DFT results

Formula, Symmetry, Functional, Theoretical band gap [eV]
AlTiReO6, "Cmmm, no. 65", r²SCAN+U, 0.0